Computed values

When the SbOF2⁺ + F + 2e⁻ channel in electron ionization of gaseous SbOF3 is calculated with CCSD(T)//ωB97X-D3(BJ) (remark: not checked against measurements; a ground state's spin is unsure), the minimum energy thermochemically required for the reaction at 0 K is 15.14 eV. When the gas-phase dissociative ionization e⁻ + 1,4-C6H4F2 → C6H4F⁺ (SMILES Fc1cc[c]cc1) + F + 2 e⁻ (parent molecule: 1,4-difluorobenzene) is calculated with PBE0-D3(BJ)//ωB97X-D3(BJ), the minimum energy thermochemically required for the reaction at 0 K is 13.95 eV.